When A15 V3Pd (Pm-3n) is calculated with PET-OMat-S (machine-learned potential), the bulk modulus B is 184 GPa.
We ran LDA on Pb2SnS3 (Immm) (started as Immm) and found that its bulk modulus B is 65 GPa.
When CoRuF6 (P312) is calculated with MACE-MPA-0 (machine-learned potential), the bulk modulus B is 52 GPa.
When Gd9ZnGa2 (Cmmm) is calculated with PBEsol, the bulk modulus B is 41 GPa.
We ran r2SCAN on CdZn4Se3Te2 (Cm) and found that its bulk modulus B is 55 GPa.
We ran PET-OMat-S (machine-learned potential) on NbPd5Si (P4/mmm) and found that its bulk modulus B is 173 GPa.
When Ba2TiSnO6 (P4/mmm) is calculated with PET-MAD-S 1.6+D3(BJ) (machine-learned potential), the bulk modulus B is 166 GPa.
When sodium yttrium oxide (P6_3/mmc) (at 10 GPa) is calculated with PET-MAD-S 1.6 (machine-learned potential), the bulk modulus B is 122 GPa.